Relaxed structures from a DFT study of C2H4 adsorbed on bare Ni(111)

They can include metastable forms and reference structures, such as a clean host or a free molecule. Learned potentials proposed many of the starting structures, and made any amorphous part.

A slab (C2H4Ni64, net moment 49.3 μB), relaxed in r2SCAN+rVV10 with the first 32 atoms held:
70
Lattice="9.8011 0 0 -4.9006 8.488 0 0 0 27" pbc="T T F"
Ni 0 1.415 5
Ni 2.45 1.415 5
Ni 4.901 1.415 5
Ni 7.351 1.415 5
Ni -1.225 3.537 5
Ni 1.225 3.537 5
Ni 3.675 3.537 5
Ni 6.126 3.537 5
Ni -2.45 5.659 5
Ni 0 5.659 5
Ni 2.45 5.659 5
Ni 4.901 5.659 5
Ni -3.675 7.781 5
Ni -1.225 7.781 5
Ni 1.225 7.781 5
Ni 3.675 7.781 5
Ni 1.225 0.707 7.001
Ni 3.675 0.707 7.001
Ni 6.126 0.707 7.001
Ni 8.576 0.707 7.001
Ni 0 2.829 7.001
Ni 2.45 2.829 7.001
Ni 4.901 2.829 7.001
Ni 7.351 2.829 7.001
Ni -1.225 4.951 7.001
Ni 1.225 4.951 7.001
Ni 3.675 4.951 7.001
Ni 6.126 4.951 7.001
Ni -2.45 7.073 7.001
Ni 0 7.073 7.001
Ni 2.45 7.073 7.001
Ni 4.901 7.073 7.001
Ni 2.461 0.001 8.995
Ni -1.196 2.107 9.015
Ni 1.24 2.108 8.994
Ni 3.668 2.102 9.016
Ni 6.135 2.115 8.988
Ni -2.438 4.236 8.986
Ni 0.015 4.232 8.986
Ni 2.465 4.233 8.983
Ni 4.911 4.234 8.988
Ni -3.659 6.378 9.014
Ni -1.216 6.364 8.985
Ni 1.238 6.359 8.989
Ni 3.691 6.361 8.985
Ni -4.882 8.484 8.994
Ni 0.01 8.485 8.983
Ni 2.465 8.483 8.986
Ni 1.238 3.568 10.945
Ni -1.171 7.744 10.947
Ni 0.002 1.413 11.019
Ni 4.939 1.404 10.972
Ni 7.364 1.403 10.977
Ni -1.21 3.534 10.976
Ni 3.706 3.54 10.969
Ni 6.149 3.527 10.973
Ni -2.424 5.638 10.974
Ni 0.02 5.648 10.977
Ni 2.471 5.649 10.974
Ni 4.917 5.641 10.974
Ni -3.655 7.748 11.017
Ni 1.248 7.768 10.975
Ni 3.663 7.751 10.957
Ni 2.495 1.418 11.079
C 1.296 0.728 12.637
H 0.339 1.234 12.909
H -3.653 8.134 12.906
C 2.499 1.413 13.039
H 3.314 0.826 13.453
H 2.41 2.414 13.452

A slab (C2H4Ni64, net moment 49.5 μB), relaxed in r2SCAN+rVV10 with the first 32 atoms held:
70
Lattice="9.8011 0 0 -4.9006 8.488 0 0 0 27" pbc="T T F"
Ni 0 1.415 5
Ni 2.45 1.415 5
Ni 4.901 1.415 5
Ni 7.351 1.415 5
Ni -1.225 3.537 5
Ni 1.225 3.537 5
Ni 3.675 3.537 5
Ni 6.126 3.537 5
Ni -2.45 5.659 5
Ni 0 5.659 5
Ni 2.45 5.659 5
Ni 4.901 5.659 5
Ni -3.675 7.781 5
Ni -1.225 7.781 5
Ni 1.225 7.781 5
Ni 3.675 7.781 5
Ni 1.225 0.707 7.001
Ni 3.675 0.707 7.001
Ni 6.126 0.707 7.001
Ni 8.576 0.707 7.001
Ni 0 2.829 7.001
Ni 2.45 2.829 7.001
Ni 4.901 2.829 7.001
Ni 7.351 2.829 7.001
Ni -1.225 4.951 7.001
Ni 1.225 4.951 7.001
Ni 3.675 4.951 7.001
Ni 6.126 4.951 7.001
Ni -2.45 7.073 7.001
Ni 0 7.073 7.001
Ni 2.45 7.073 7.001
Ni 4.901 7.073 7.001
Ni 1.24 2.113 8.984
Ni 3.7 2.109 9.011
Ni 6.139 2.112 8.989
Ni 8.58 2.106 8.997
Ni -2.437 4.237 8.98
Ni 0.016 4.249 8.997
Ni 2.461 4.24 8.983
Ni 4.913 4.236 8.989
Ni -3.662 6.359 8.989
Ni -1.21 6.36 8.989
Ni 1.237 6.38 9.008
Ni 3.683 6.362 8.985
Ni -4.891 8.48 8.983
Ni -2.426 8.473 9.012
Ni 0.008 8.484 8.99
Ni 2.444 8.471 9.008
Ni 0.027 1.403 10.974
Ni 2.455 1.412 10.971
Ni 7.403 1.416 10.97
Ni 4.926 1.451 11.01
Ni -1.203 3.524 10.975
Ni 1.249 3.519 10.974
Ni 3.69 3.539 10.976
Ni 6.153 3.552 10.965
Ni -2.448 5.63 10.965
Ni 0.026 5.613 10.97
Ni 2.487 5.636 10.962
Ni 4.917 5.65 10.977
Ni -1.242 7.742 11.011
Ni -3.669 7.768 10.976
Ni 3.713 7.761 10.962
Ni 1.226 7.78 11.059
C 5.73 0.371 12.725
C 0.113 7.6 12.734
H 5.071 1.271 12.845
H -0.996 7.706 12.855
H 6.634 0.49 13.318
H 0.477 6.766 13.329

A slab (C2H4Ni64, net moment 39 μB), relaxed in rev-vdW-DF2 with the first 32 atoms held:
70
Lattice="9.8913 0 0 -4.9457 8.5661 0 0 0 27.2484" pbc="T T F"
Ni 0 1.428 5.046
Ni 2.472 1.428 5.046
Ni 4.946 1.428 5.046
Ni 7.419 1.428 5.046
Ni -1.236 3.57 5.046
Ni 1.236 3.57 5.046
Ni 3.709 3.57 5.046
Ni 6.182 3.57 5.046
Ni -2.473 5.711 5.046
Ni 0 5.711 5.046
Ni 2.473 5.711 5.046
Ni 4.946 5.711 5.046
Ni -3.709 7.853 5.046
Ni -1.236 7.853 5.046
Ni 1.236 7.853 5.046
Ni 3.709 7.853 5.046
Ni 1.236 0.714 7.065
Ni 3.709 0.714 7.065
Ni 6.182 0.714 7.065
Ni 8.655 0.714 7.065
Ni 0 2.855 7.065
Ni 2.472 2.855 7.065
Ni 4.946 2.855 7.065
Ni 7.419 2.855 7.065
Ni -1.236 4.997 7.065
Ni 1.236 4.997 7.065
Ni 3.709 4.997 7.065
Ni 6.182 4.997 7.065
Ni -2.473 7.138 7.065
Ni 0 7.138 7.065
Ni 2.473 7.138 7.065
Ni 4.946 7.138 7.065
Ni -1.23 2.14 9.076
Ni 1.239 2.139 9.075
Ni 3.712 2.135 9.071
Ni 6.19 2.135 9.071
Ni -2.464 4.277 9.068
Ni 0.006 4.301 9.102
Ni 2.475 4.277 9.068
Ni 4.951 4.279 9.076
Ni -3.702 6.424 9.07
Ni -1.223 6.42 9.087
Ni 1.234 6.419 9.088
Ni 3.713 6.423 9.07
Ni -4.941 8.564 9.075
Ni -2.454 8.553 9.095
Ni 0.006 8.556 9.085
Ni 2.464 8.552 9.096
Ni -2.5 5.694 11.043
Ni 2.514 5.691 11.043
Ni 0.005 1.421 11.076
Ni 2.475 1.429 11.072
Ni 7.428 1.429 11.072
Ni 4.952 1.457 11.054
Ni -1.236 3.553 11.07
Ni 1.25 3.551 11.069
Ni 3.717 3.564 11.072
Ni 6.188 3.564 11.072
Ni 4.952 5.706 11.073
Ni -3.713 7.849 11.073
Ni 3.725 7.848 11.073
Ni -1.242 7.857 11.122
Ni 1.255 7.857 11.123
Ni 0.008 5.678 11.201
C 0.016 7.108 12.78
H -0.903 7.691 13.049
H 0.935 7.688 13.053
C 0.012 5.718 13.168
H -0.908 5.29 13.577
H 0.933 5.285 13.571

A slab (C2H4Ni64, net moment 39.3 μB), relaxed in vdW-DF2 with the first 32 atoms held:
70
Lattice="10.2343 0 0 -5.1172 8.8632 0 0 0 28.1934" pbc="T T F"
Ni 0 1.478 5.221
Ni 2.558 1.478 5.221
Ni 5.118 1.478 5.221
Ni 7.676 1.478 5.221
Ni -1.279 3.693 5.221
Ni 1.279 3.693 5.221
Ni 3.837 3.693 5.221
Ni 6.397 3.693 5.221
Ni -2.558 5.909 5.221
Ni 0 5.909 5.221
Ni 2.558 5.909 5.221
Ni 5.118 5.909 5.221
Ni -3.837 8.125 5.221
Ni -1.279 8.125 5.221
Ni 1.279 8.125 5.221
Ni 3.837 8.125 5.221
Ni 1.279 0.738 7.31
Ni 3.837 0.738 7.31
Ni 6.397 0.738 7.31
Ni 8.955 0.738 7.31
Ni 0 2.954 7.31
Ni 2.558 2.954 7.31
Ni 5.118 2.954 7.31
Ni 7.676 2.954 7.31
Ni -1.279 5.17 7.31
Ni 1.279 5.17 7.31
Ni 3.837 5.17 7.31
Ni 6.397 5.17 7.31
Ni -2.558 7.386 7.31
Ni 0 7.386 7.31
Ni 2.558 7.386 7.31
Ni 5.118 7.386 7.31
Ni -0.001 0.001 9.386
Ni -1.276 2.221 9.388
Ni 1.276 2.221 9.387
Ni 3.837 2.215 9.388
Ni 6.398 2.214 9.389
Ni -2.557 4.432 9.381
Ni 2.557 4.432 9.381
Ni 5.117 4.433 9.389
Ni 0 4.46 9.433
Ni -3.833 6.649 9.383
Ni -1.257 6.634 9.432
Ni 1.257 6.633 9.431
Ni 3.834 6.649 9.383
Ni -2.556 8.857 9.388
Ni 0 8.86 9.382
Ni 2.555 8.857 9.389
Ni -1.297 3.678 11.437
Ni 1.295 3.676 11.438
Ni -2.592 5.908 11.433
Ni 2.586 5.906 11.433
Ni -1.296 8.146 11.437
Ni 1.287 8.144 11.437
Ni -0.003 1.474 11.454
Ni 2.556 1.478 11.457
Ni 5.115 1.485 11.455
Ni 7.673 1.478 11.458
Ni 3.842 3.69 11.457
Ni 6.388 3.69 11.456
Ni 5.114 5.91 11.457
Ni -3.846 8.128 11.456
Ni 3.839 8.127 11.455
Ni -0.003 5.905 11.791
C -0.041 5.215 13.869
C 0.032 6.601 13.866
H 0.846 4.615 14.031
H -0.985 4.712 14.031
H 0.977 7.105 14.029
H -0.855 7.201 14.024

A slab (C2H4Ni64, net moment 41.3 μB), relaxed in RPBE with the first 32 atoms held:
70
Lattice="10.0491 0 0 -5.0245 8.7028 0 0 0 27.6831" pbc="T T F"
Ni 0 1.451 5.127
Ni 2.512 1.451 5.127
Ni 5.025 1.451 5.127
Ni 7.537 1.451 5.127
Ni -1.256 3.627 5.127
Ni 1.256 3.627 5.127
Ni 3.768 3.627 5.127
Ni 6.281 3.627 5.127
Ni -2.512 5.802 5.127
Ni 0 5.802 5.127
Ni 2.512 5.802 5.127
Ni 5.025 5.802 5.127
Ni -3.768 7.978 5.127
Ni -1.256 7.978 5.127
Ni 1.256 7.978 5.127
Ni 3.768 7.978 5.127
Ni 1.256 0.725 7.178
Ni 3.768 0.725 7.178
Ni 6.281 0.725 7.178
Ni 8.793 0.725 7.178
Ni 0 2.901 7.178
Ni 2.512 2.901 7.178
Ni 5.025 2.901 7.178
Ni 7.537 2.901 7.178
Ni -1.256 5.076 7.178
Ni 1.256 5.076 7.178
Ni 3.768 5.076 7.178
Ni 6.281 5.076 7.178
Ni -2.512 7.252 7.178
Ni 0 7.252 7.178
Ni 2.512 7.252 7.178
Ni 5.025 7.252 7.178
Ni -1.247 2.176 9.218
Ni 1.26 2.175 9.218
Ni 3.773 2.169 9.212
Ni 6.29 2.168 9.212
Ni -2.502 4.345 9.209
Ni 2.516 4.345 9.209
Ni 5.031 4.347 9.216
Ni -3.759 6.526 9.211
Ni -1.239 6.52 9.233
Ni 1.252 6.519 9.235
Ni 3.772 6.525 9.211
Ni -5.018 8.701 9.215
Ni -2.492 8.688 9.237
Ni 0.007 8.692 9.224
Ni 2.505 8.688 9.237
Ni 0.007 4.375 9.255
Ni 0.009 1.442 11.243
Ni 2.52 1.448 11.24
Ni 7.549 1.448 11.24
Ni 5.034 1.474 11.223
Ni -1.253 3.609 11.239
Ni 1.274 3.608 11.238
Ni 3.781 3.617 11.239
Ni 6.289 3.618 11.239
Ni -2.54 5.783 11.21
Ni 2.56 5.781 11.211
Ni 5.034 5.795 11.24
Ni -3.768 7.973 11.24
Ni 3.787 7.972 11.24
Ni -1.256 7.98 11.282
Ni 1.277 7.979 11.281
Ni 0.01 5.785 11.428
C 0.006 7.151 13.08
H -0.909 7.73 13.322
H 0.923 7.723 13.329
C -0.002 5.751 13.426
H -0.924 5.308 13.807
H 0.914 5.299 13.813
